First-principles data

When monoclinic AgBi2F8 [#12] is calculated with DFT-PBEsol (remark: without LO-TO splitting), the highest phonon wavenumber at q = 0 (without LO–TO splitting) is 391 1/cm.